Simulation summary

When BaSn2Cl6 (space group C2/m) is calculated with HSE06+D3, the magnetic moment is 0.0 μB/atom.

When CaPd$_{2}$Cu (space group I4/mmm, No. 139) is calculated with DFT (r2SCAN), the volume is 17 Å³/atom.

When the (12-1) Li$_{3}$Cu$_{8}$ surface (space group P-1, No. 2) is calculated with DFT (r2SCAN), the surface energy is 1.2 J/m2.

We ran DFT (r2SCAN) on MgHf$_{3}$N$_{4}$ (space group Pm-3m, No. 221) and found that its mean linear thermal expansion at 300 K in the full quasi-harmonic approximation by r2SCAN is 6.6 10⁻⁶/K and its share of the positive part of the expansion at 300 K that modes with a negative Grüneisen parameter cancel, by r2SCAN is 0.00 %.

We ran DFT (r2SCAN) on the (001) TaPt$_{3}$ surface (space group P2$_{1}$/m, No. 11) and found that its surface energy is 2.0 J/m2.

We ran r2SCAN+U+rVV10 on Ga$_{2}$VO$_{4}$ (space group Imma, No. 74) and found that its shear modulus is 83 GPa and its Young's modulus is 218 GPa.

We ran an optimally tuned hybrid with spin-orbit coupling on Sr2Zn2As3 (space group C2/m) and found that its theoretical band gap is 0.7 eV.

We ran r2SCAN, against HSE06's band edges on interstitial Li in Lu$_{2}$Hf$_{2}$O$_{7}$ (space group C2/m, No. 12) and found that its defect's donor level, below the conduction-band bottom is 0.45 eV and its defect's deepest level, from the nearer band edge is 0.45 eV.